Computed values

C2N4O4Se3 (C2/c)
functional: r²SCAN+D3(BJ)
hole mass (harmonic mean over directions): 3.539 m_e

rhombohedral YScIn2N4 (R3m), (0001) plane strained biaxially by +2%
functional: DFT (r2SCAN)
hole mass (harmonic mean over directions): 0.682 m_e
energy relative to the unstrained cell: 12.30 meV/atom
mean in-plane stress, positive in tension: 7.726 GPa

RbMgBiCl6 (P312)
functional: DFT (LDA)
hole mass (harmonic mean over directions): 3.471 m_e

triclinic C6H6BIO2 (P-1), under 1 GPa
functional: r²SCAN+D3(BJ)
hole mass (harmonic mean over directions): 2.755 m_e

orthorhombic LaSc3O6 (Imm2), (010) plane strained biaxially by -1%
functional: DFT (r2SCAN)
hole mass (harmonic mean over directions): 1.107 m_e
energy relative to the unstrained cell: 2.881 meV/atom
mean in-plane stress, positive in tension: -3.448 GPa

tetragonal Sr4Sn3O10 (I4/mmm), (100) plane strained biaxially by +0.8%
functional: DFT (PBEsol)
hole mass (harmonic mean over directions): 1.224 m_e
energy relative to the unstrained cell: 1.497 meV/atom
mean in-plane stress, positive in tension: 2.369 GPa

triclinic C16H12N8Se2 (P-1), under 1.5 GPa
functional: SOGGA
remark: doubtful
hole mass (harmonic mean over directions): 2.920 m_e

orthorhombic Al5Sb3Se3 (Pmm2)
functional: DFT (LDA)
hole mass (harmonic mean over directions): 0.266 m_e

cubic K2LiAlH6 (Fm-3m)
functional: DFT (r2SCAN)
hole mass (harmonic mean over directions): 0.647 m_e
median energy of the optical transitions: 7.373 eV

NaLiSc2S4 (P3m1)
functional: DFT (r2SCAN)
hole mass (harmonic mean over directions): 0.544 m_e

C5H8N4O4 (Cc), at 4 GPa
functional: rVV10
hole mass (harmonic mean over directions): 2.448 m_e

HP1-SiS2, uniaxial strain ε = -1.2% along [001]
functional: r²SCAN+D3(BJ)
hole mass (harmonic mean over directions): 1.417 m_e
energy relative to the unstrained cell: 0.612 meV/atom
uniaxial stress, positive in tension: -0.672 GPa

triclinic C2H14F4O5SeZr (P-1)
functional: rVV10
remark: doubtful
hole mass (harmonic mean over directions): 6.556 m_e

triclinic C3H6N8O6 (P-1)
functional: TASK
remark: doubtful
hole mass (harmonic mean over directions): 5.811 m_e

triclinic C8H6N2O2Se4 (P-1), (100) plane strained biaxially by -0.8%
functional: r²SCAN+D3(BJ)
hole mass (harmonic mean over directions): 0.529 m_e
energy relative to the unstrained cell: 0.106 meV/atom
mean in-plane stress, positive in tension: -0.122 GPa

tetragonal Tl2GaAl2N5 (I-4m2), keeping the In2GaAl2N5 lattice
functional: mBJ
hole mass (harmonic mean over directions): 0.369 m_e

rhombohedral Al4AsSb3 (R3m)
functional: TASK
hole mass (harmonic mean over directions): 0.250 m_e

orthorhombic Na2Ga2SeTe3 (Fmm2), under biaxial strain of +2.4% in the (010) plane, other dimensions fixed
functional: DFT (LDA)
hole mass (harmonic mean over directions): 0.495 m_e

In2AlP2As (P3m1)
functional: LAK
hole mass (harmonic mean over directions): 0.269 m_e

SnS2, two-dimensional structure
functional: DFT (LDA)
hole mass (harmonic mean over directions): 0.429 m_e

tetragonal NaGaS2 (I-42d), keeping the AgGaS2 lattice
functional: TASK
remark: doubtful
hole mass (harmonic mean over directions): 1.016 m_e

3R-AgInO2, (11-20) plane strained biaxially by -3%
functional: DFT (LDA)
hole mass (harmonic mean over directions): 0.816 m_e

monoclinic Rb2SrCaAsP (Pm), uniaxial strain ε = +3% along [100]
functional: r²SCAN+D3(BJ)
remark: doubtful
hole mass (harmonic mean over directions): 1.234 m_e

Cs2InSb (P21/m)
functional: revTPSS
hole mass (harmonic mean over directions): 1.222 m_e